tetragonal ordered Cd$_{0.5}$Zn$_{0.5}$S (P$\bar{4}$m2) by r²SCAN => volume per atom 22.3 Å³/atom